According to PET-OMAD-S (machine-learned potential), GeSiO4 (#113) has a volume of 8.6 A^3/atom.